CaAgZnAl in F-43m
functional: r²SCAN
formation enthalpy: -0.20 eV/atom

orthorhombic In4 Ir1 Y1 in Pmma
functional: r²SCAN
density of states at the Fermi level: 0.31 per eV per atom

monoclinic Rb2 Re3 S6 in C2/c
functional: r²SCAN
4p orbital population per Rb atom (occupied states): 6.0
DOS-weighted average of E − E_VBM over occupied Rb 4p states: -11.18 eV
5d orbital population per Re atom (occupied states): 5.5
DOS-weighted average of E − E_VBM over occupied Re 5d states: -3.43 eV
3p orbital population per S atom (occupied states): 4.6
DOS-weighted average of E − E_VBM over occupied S 3p states: -3.28 eV

hexagonal Gd1 Ni1 Zn1 in P-62m
functional: r²SCAN
calculated Eg: 0.00 eV

orthorhombic Al1 Co3 Ti2 in Cmmm
functional: r²SCAN
shear modulus: 108 GPa
E: 267 GPa
Poisson ratio (ν): 0.24
theoretical density: 6.53 g/cm3
bulk modulus −V(∂P/∂V): 172 GPa
universal elastic anisotropy (AU): 0.04

rhombohedral Pt1 Si64 in R-3m
functional: r²SCAN
in-plane (ab) electron effective mass: 0.41 m_e
electron effective mass along [001]: 0.34 m_e

rhombohedral CoZrF6
functional: r2SCAN+U
density of states effective mass for electrons: 16 m_e
effective density of states for electrons at room temperature: 1.6e+21 cm^-3
energy of the next same-spin conduction band above the lowest conduction band: 0.78 eV
mh: 48 m_e
effective hole mass for density of states calculations: 29 m_e
effective density of states in the valence band at room temperature: 3.8e+21 cm^-3

monoclinic Co1 O5 Po1 Sr1 in C2/c
functional: r2SCAN+U
magnitude of the Co spin magnetic moment with spin-orbit coupling: 2.45 Bohr magnetons

tetragonal Cu1 Pt5 Sc4 in P4/mmm
functional: r²SCAN
smallest platinum–platinum separation d_min: 2.69 Å
Sc–Cu nearest-neighbor distance: 2.69 Å
Sc–Pt nearest-neighbor distance: 2.74 Å

Y4AuAsTe2 in P2/m
functional: r2SCAN+rVV10
Im ε_inter at ħω = 0.5 eV: 47
Im ε_inter at ħω = 0.75 eV: 26
Im ε_inter at ħω = 1 eV: 15
Im ε_inter at ħω = 1.25 eV: 9.2
Im ε_inter at ħω = 1.5 eV: 6.7
Im ε_inter at ħω = 2 eV: 4.8

Li4MnW3O12 in P2
functional: r2SCAN+U
energy offset ΔE to the next same-spin valence band: 0.44 eV

trigonal Cr1 Mn2 O6 in P-31m
functional: r2SCAN+U
reflectance (λ = 450 nm): 28 %
reflectance (λ = 550 nm): 24 %
reflectance (λ = 633 nm): 23 %
reflectance (λ = 650 nm): 23 %

monoclinic As4 Sc1 Y1 Zr2 in P2/m
functional: r²SCAN
average Bader charge of Y: 1.74 e
average Bader charge of Sc: 1.65 e
average Bader charge of Zr: 1.74 e
average Bader charge of As: -1.72 e

rhombohedral Ba2 La1 O6 Ru1 in R-3
functional: r²SCAN
effective hole mass parallel to the ab plane: 3.4 m_e
m*h,∥c: 3.0 m_e

monoclinic As1 K2 Na1 O4 in P21/m
functional: r²SCAN
As quadrupolar coupling magnitude: 13.9 MHz
highest-frequency As NQR line: 7.16 MHz

spinel MnCr2S4 in Fd-3m
functional: r²SCAN
depth of the opposite-spin VBM below the overall VBM: 0.00 eV
opposite-spin conduction band edge above the CBM: 0.18 eV

Sc2AgZn2 in P4/mbm
functional: r²SCAN
intraband plasma frequency: 4.13 eV
rms electron group velocity at EF: 3.96 ×10⁵ m/s
bulk resistivity × electron mean free path: 12.0 ×10⁻¹⁶ Ω m²
ħω_p,min: 3.32 eV
max. plasma freq.: 5.39 eV
ρλ along the most favorable axis: 6.57 ×10⁻¹⁶ Ω m²

tetragonal Fe2 Ga1 Ti3 in P4/mmm
functional: r²SCAN
volume per atom: 14.2 Å3/atom

monoclinic Ca3 Ga4 Pd2 in C2/m
functional: r²SCAN
volume per atom: 21.5 Å3/atom

orthorhombic Cd1 Cr1 Mn1 S4 in Imma
functional: HSE
calculated Eg: 0.00 eV

tetragonal F6 Mn1 Rb2 Sb1 in I4/mmm
functional: r2SCAN+U
Mn quadrupolar coupling magnitude: 43.0 MHz
highest-frequency Mn NQR line: 12.9 MHz
electric field gradient Vzz at Sb: -75.8 ×10²¹ V/m²
EFG asymmetry (Sb): 0.00
Sb quadrupolar coupling magnitude: 995 MHz
highest-frequency Sb NQR line: 299 MHz

trigonal Be2 Cs3 F8 Na1 in P-3m1
functional: HSE
calculated Eg: 9.01 eV

monoclinic Mg5 Pd6 Sc1 in P2/m
functional: r²SCAN
density of states at the Fermi level: 0.42 per eV per atom

C12H22Au2Cl6F4P2 in C2/m
functional: r2SCAN+rVV10
C–H nearest-neighbor distance: 1.09 Å
C–F nearest-neighbor distance: 1.35 Å
smallest carbon–carbon separation d_min: 1.53 Å
C–Cl nearest-neighbor distance: 1.78 Å
C–P nearest-neighbor distance: 1.85 Å
Au–P nearest-neighbor distance: 2.20 Å

rhombohedral Mg1 Ni4 O8 in R-3m
functional: r2SCAN+U
single-crystal elastic constant C11: 318 GPa
single-crystal elastic constant C12: 82.5 GPa
single-crystal elastic constant C13: 60.1 GPa
single-crystal elastic constant C33: 166 GPa
single-crystal elastic constant C44: 48.9 GPa
single-crystal elastic constant C14: -2.8 GPa

La2Pd4InGe3 in P-4m2
functional: r²SCAN
CIELAB lightness L*: 76
CIE 1976 a* coordinate: -2
colour coordinate b*: 12
CIELAB chroma C*: 12

hexagonal Al4 Ga1 W1 in P6322
functional: r²SCAN
reflectance (λ = 450 nm): 57 %
reflectance (λ = 550 nm): 59 %
reflectance (λ = 633 nm): 54 %
reflectance (λ = 650 nm): 54 %

Na2Nb2(P2O7)3 in P63/m
functional: HSE
calculated min. direct gap: 4.34 eV
calculated Eg^SOC: 4.33 eV

rhombohedral Ca4 Pt3 in R-3m
functional: r²SCAN
Im ε_inter at ħω = 3 eV: 7.5
Im ε_inter at ħω = 5 eV: 4.3

monoclinic Bi1 K1 O2 in C2/c
functional: r²SCAN
bulk modulus divided by modulus of rigidity: 1.69
longitudinal acoustic velocity: 3.10 km/s
shear-wave speed cs: 1.79 km/s
Debye velocity: 1.98 km/s
Debye temperature TD: 221 K
lower limit of lattice thermal conductivity: 0.52 W m⁻¹ K⁻¹

rhombohedral As1 Bi3 O7 in R3m
functional: r²SCAN
energy separation between the two highest valence bands: 0.00 eV

epsilon-NbN in P63/mmc
functional: r²SCAN
Im ε_inter at ħω = 3 eV: 16
Im ε_inter at ħω = 5 eV: 9.2